DFT results

FeMn4CoPt4 (Amm2) by r2SCAN (remark: doubtful) → energy of mixing from FeCo5Pt4 and FeMn5Pt4 in the Amm2 structure -31.52 meV/atom
FeMn2Co3Pt4 (Amm2) by r2SCAN (remark: doubtful: the cell and its end members may not have kept one structure) → energy of mixing from FeCo5Pt4 and FeMn5Pt4 in the Amm2 structure -79.96 meV/atom